Simulation summary

At the r²SCAN level, a (112) slab of MnTiN2 (#122) (remark: may be polar) shows a specific surface energy of 2.0 J/m².
At the r²SCAN level, a (210) slab of cubic perovskite SrNbO3 (#221) shows a specific surface energy of 1.4 J/m².
According to r2SCAN+rVV10, a (20-25) slab of Co2AlRh3S8 (#166) has a specific surface energy of 1.4 J/m².
According to r²SCAN, the (331) surface of AgHg3 (Pm-3m) has a specific surface energy of 0.2 J/m².